First-principles data

| crystal | symmetry | case | lab value | method | result |
|---|---|---|---|---|---|
| BaSrHf2O6 | Pm | at the lattice parameters of BaSrTi2O6 | - | PBEsol | average nearest-neighbour interatomic distance 2.127 Å; average distance from the Hf site to its 6 nearest neighbors 1.973 Å |
| PtNiGe2 | Pmn21 | -1% biaxial strain parallel to (001) | - | r2SCAN | unit-cell parameter a 3.582 Å; lattice parameter b 5.457 Å; cell length c 6.087 Å; crystal density 11.14 g/cm³; average nearest-neighbour interatomic distance 2.420 Å; shortest bond length from Ge to its first coordination sphere 2.406 Å |
| Ti2NbN3 | Immm | +1.5% uniaxial deformation along [100], cell otherwise fixed | - | PET-OMat-S (machine-learned potential) | strain energy Es 3.099 meV/atom; σ_uniaxial (tensile > 0) 6.418 GPa |
| TiV4Si3 | I4/mcm | -1.2% biaxial strain parallel to (001) | - | MACE-MPA-0 (machine-learned potential) | cell volume per atom 13 Å³ per atom |
| B2 VRu | Pm-3m | - | - | PBE | density of states within about 0.2 eV of the Fermi energy 1.416 states/eV per atom; avg. Fermi velocity vF 3.138 10⁵ m/s; spin polarization near the Fermi level 45.42 %; highest spin moment of any atom 0.601 Bohr magnetons; free-carrier plasma energy averaged over all directions 6.160 eV; ρ0λ averaged over transport directions 5.326 10⁻¹⁶ Ω m² |
| ZnCd3O4 | Pm-3m | - | - | LDA | density of states at the Fermi energy 0.064 states/eV per atom |
| SnC2O6 | C222 | - | - | PBEsol | crystal density 3.657 g/cm³; average nearest-neighbour interatomic distance 1.442 Å; unit-cell parameter a 4.437 Å; lattice parameter b 8.860 Å; cell length c 5.514 Å; average distance from the C site to its 4 nearest neighbors 1.392 Å |
| Fe5Co2 | Fmmm | - | - | MACE-MPA-0 (machine-learned potential) | cell volume per atom 12 Å³ per atom |
| PbSiGe2 | P-4m2 | - | - | PBEsol | wavenumber of the lowest-lying optical phonon at the Brillouin zone centre (negative if imaginary) 48.45 cm⁻¹ |
| Nb4CN3 | Pmm2 | - | - | PBE | cell volume per atom 11 Å³ per atom |
| 3C-SiC | F-43m | +1% biaxial strain parallel to (111) | unstrained SiC (3C, F-43m): smallest direct gap 6.0 eV (298 K) | GFN1-xTB (tight binding) | theoretical Eg^dir 3.761 eV |
| Fe2PtPd5 | P4/mmm | - | - | PBEsol | cell volume per atom 14 Å³ per atom |